{"formula": "amorphous Al2O3 on amorphous SiO2", "case": "mean line of the regular O atoms inside the amorphous Al2O3 in a stack", "xc": "PBEsol ΔSCF on HSE06 geometries", "remark": "one small model of the interface", "core-level O 1s binding energy (from the valence band maximum of amorphous Al2O3, calibrated to one measured line) [eV]": 529.80}
{"formula": "amorphous SnO2", "xc": "r2SCAN+rVV10", "remark": "a learned potential made the glass", "density [g/cm³]": 6.86}
{"formula": "SiH adlayer on the Pt(111) surface", "case": "1.29 nm² cell", "xc": "rev-vdW-DF2", "work function (5.4 per nm²) [eV]": 4.73, "mean Bader charge per adsorbate (5.4 per nm²) [e]": 1.34}
{"formula": "ionizing electron–PbH3 collision yielding a PbH2 cation made of loosely bound fragments, neutral H and 2 free electrons in the gas phase", "xc": "r2SCAN-D4//ωB97X-D3(BJ)", "remark": "not checked against measurements", "thermochemical threshold energy at 0 K [eV]": 8.22}
{"formula": "Ag (silver)", "sg": "Fm-3m", "case": "r2SCAN structure", "xc": "r2SCAN with spin–orbit coupling + Boltzmann transport with a constant mean free path", "remark": "the same calculation in r2SCAN missed its lab check", "apparent carrier density from the size of the mean Hall coefficient at 295 K [×10²² cm⁻³]": 8.79, "Hall mobility at 295 K per nm of mean free path [cm²/(V s)]": 0.834}
{"formula": "a-InGaZnO4 obtained at a quenching rate of 3 K ps⁻¹", "case": "Ga atom (bonded to 4 O at 1.83 to 1.88 Å) (the higher in coupling of 2 such), defect-free, quenched sample 7", "xc": "HSE06 on r2SCAN geometries", "remark": "such values missed their lab check; a learned potential made the glass", "quadrupole coupling C_Q of ⁷¹Ga [MHz]": 19.0}
{"formula": "gas-phase reaction W(CO)5(NMe3) → W(CO)4(NMe3) + CO", "xc": "PBE0-D3(BJ)", "remark": "this method missed its lab check", "bond dissociation enthalpy at 298 K [kJ/mol]": 179.1, "reaction entropy at 298 K and 1 bar [J/(mol K)]": 181}
{"formula": "oxygen vacancy (V_O) in amorphous indium gallium oxide with In:Ga = 1:1", "case": "180-atom sample no. 3, Fermi level at the conduction band minimum, against ½O2", "xc": "DD-PBE0", "remark": "a learned potential made the glass; not checked against measurements; the highest saddle's energy is only estimated; corrected for the glass's own relaxation", "lowest formation energy plus long-range migration barrier (charge +2) [eV]": 4.29}
{"formula": "interstitial O in amorphous In-Zn oxide (In:Zn = 5:1)", "case": "at a site where it rests at charge 0 as a peroxide ion, with O bonded to In at 2.11 Å, In at 2.27 Å, and O bonded to Zn at 2.15 Å, In at 2.23 Å, In at 2.23 Å, Fermi level at the conduction band minimum, against ½O2", "xc": "DD-PBE0", "remark": "a learned potential made the glass; not checked against measurements, and a related check on crystals missed; a single hole may be bound too weakly; one site in one model", "formation energy (charge -1) [eV]": 0.58}
{"formula": "the reaction C6H6* → cyclo[CCHCHCHCHCH]* + H* on Ir(211)", "xc": "r2SCAN+rVV10//rev-vdW-DF2", "remark": "the same calculation in rev-vdW-DF2 missed its lab check", "activation barrier from the adsorbed reactant [eV]": 1.09, "energy of the transition state relative to the gas-phase reactant [eV]": -2.05}
{"formula": "zincblende indium phosphide", "sg": "F-43m", "case": "B_In defect, in its lowest form at each charge", "xc": "HSE06", "relaxation volume (charge 0) [Å³]": -38.0, "slope of the formation energy with tensile biaxial strain in the (001) plane (charge 0) [meV/%]": 153, "slope of the formation energy with tensile strain under uniaxial stress along [110] (charge 0) [meV/%]": 76}
{"formula": "elementary step SiH4(ads) + F(ads) → SiH3(ads) + HF(ads) on the Si-terminated (10-12) surface of TaSi2", "xc": "harmonic transition-state theory on RPBE//rev-vdW-DF2", "remark": "the surface itself rearranges; the barrier may be far too high, as the path may not begin at the reactant's lowest pose", "log10 of the forward rate constant in s⁻¹ (200 °C, per site at unit coverages)": -5.2, "log10 of the forward rate constant in s⁻¹ (300 °C, per site at unit coverages)": -2.0, "log10 of the forward rate constant in s⁻¹ (400 °C, per site at unit coverages)": 0.2, "log10 of the backward rate constant in s⁻¹ (300 °C, per site at unit coverages)": 3.3}